reaction TaH2Cp2* → TaH2(Cp)* + (Cp)* on Si-terminated TaSi2(10-12)
functional: harmonic transition-state theory on RPBE//rev-vdW-DF2
remark: the surface itself rearranges; the barrier may be far too high, as the path may not begin at the reactant's lowest pose
log₁₀(k_−1/s⁻¹), reverse step, per site with θ = 1 for each reacting adsorbate, T = 300 °C: -3.3

initially bare W(110), then modified (added O: 3.5 per nm²), recoil ejection of O from the surface, kick along the outward normal to the O atom, which has 3 O-W bonds to the surface and is outermost, 0.85 nm² cell at 0 K, one trajectory after a recoil of 7.79 eV
functional: r2SCAN molecular dynamics
ΔPE at 5.76 fs: 1.66 eV
ΔPE at 12.8 fs: 4.45 eV
ΔPE at 22.95 fs: 6.22 eV
ΔPE at 34.67 fs: 6.83 eV
ΔPE at 52.25 fs: 7.14 eV
ΔPE at 73.25 fs: 7.26 eV

Si(111), with one H on each top Si atom, etch step (*Si)SiBr3 + Br2(g) → *SiBr + SiBr4(g) (Br2 breaking the last Si-Si back bond), 1.15 nm² cell
functional: HSE06-D3(BJ)//r2SCAN+rVV10
remark: r2SCAN+rVV10 missed its lab check on barriers; a lower path may exist
intrinsic barrier from the adsorbed state: 1.58 eV
energy of the TS referenced to the separated reactants: 1.15 eV
barrier for the reverse step, starting from the adsorbed products: 3.71 eV
overall barrier including desorption (largest rise from any state to a later one): 1.58 eV

[In(C3H4N2)(OH)(H2O)4]²⁺ in aqueous solution, octahedral, singlet, ligand bound by 1 ring N, protonated at ring N; ligand, in any protonation state: imidazole
functional: B3LYP-D4/C-PCM with no outer waters
highest harmonic vibrational frequency: 3811 1/cm

organosilicate glass (SiCOH) with CH3/Si = 1 (Si22C22O33H66 model), one H2 molecule
functional: transition-state theory on r2SCAN+rVV10
remark: not checked against measurements; the glass is a bond-switching model; uncertain by an order of magnitude or more; a real film may be far more permeable
median log10 gas permeability over 5 cells (mol·m⁻¹·s⁻¹·Pa⁻¹, dilute limit, 25 °C): -15.9
median log10 gas permeability over 5 cells (mol·m⁻¹·s⁻¹·Pa⁻¹, dilute limit, 200 °C): -14.6
median log10 gas permeability over 5 cells (mol·m⁻¹·s⁻¹·Pa⁻¹, dilute limit, 400 °C): -13.9

ZrN (Fm-3m), interstitial Ti
functional: RPBE on r2SCAN geometries
remark: not checked against measurements
Ti defect formation energy (reference: elemental bulk Ti): 8.00 eV

V_O with added S near the a-SiO2/a-InGaZnO4 interface (model 2), 1.3 Å into the amorphous InGaZnO4 from interface 2
functional: DFT (r2SCAN)
remark: one site in one model; shallow levels aren't counted; includes a wider rearrangement of the stack; its depth differs with its charge
thermodynamically stable charge state with E_F at the valence band maximum of amorphous InGaZnO4: 4 e
equilibrium charge state at E_F = E_C in a-InGaZnO4: 0.00 e

diffusion of the Si self-interstitial along the coincidence interface of tetragonal MoSi2(110) with Ti-terminated TiN(111), matched at 4:9 surface cells, rotated by 0.1°, TiN strained by 0.9% and 0.6%
functional: DFT (r2SCAN)
remark: this method missed its lab check; an idealized interface; may depend on the cell's width
migration barrier along [-111]: 1.17 eV
in-plane hopping barrier perpendicular to [-111]: 1.17 eV
lowest-direction migration energy relative to bulk: 0.75 eV
migration barrier in the easiest direction minus the bulk's, plus the segregation energy: -1.63 eV

amorphous InGaZnO4 (cooled at 270 K/ps), O atom (bonded to 1 In, 1 Ga and 2 Zn; 3.85 Å from the defect) at an O vacancy holding one H (charge +1; as H on metal; the missing O was bonded to 1 In, 1 Ga and 2 Zn; nearest metals Ga at 1.9 Å, In at 2.2 Å, Zn at 2.3 Å, Zn at 2.5 Å and Zn at 3.6 Å)
functional: DFT (r2SCAN)
remark: such values missed their lab check; a learned potential made the glass; includes a lasting rearrangement of the glass
NQCC C_Q for ¹⁷O: -2.52 MHz
η_Q: 0.68

platinum atom replacing molybdenum in a free-standing 2H-MoS2 monolayer
functional: hybrid DFT (HSE06)
remark: such sites, shapes and spins missed their lab check
Pt–S bond length to the nearest neighbor (q = -2): 2.31 Å
Bader charge of Pt for the defect in charge state -2: 0.26 e

α-cristobalite SiO2(101) with 4.9 Si-CH3 per nm², O atom (in CO; bonded to C) of reacted CO (turned into C2H3O (with CH3 from the slab, on Si)), coverage 0.61 per nm²
functional: PBEsol ΔSCF on r2SCAN+rVV10 geometries
remark: its lab check passed, but had no case like this; other products may be lower
E_B(O 1s) (adsorbate-free surface E_vac = 0, calibrated to one experimental line): 536.85 eV
O 1s CLS relative to the substrate component: 0.06 eV

the (101)[010] symmetric tilt grain boundary in C11b MoSi2
functional: DFT (r2SCAN)
remark: not checked against measurements; the cut leaves faces that lie above the crystal's plain ones
ideal work of separation: 4.85 J/m²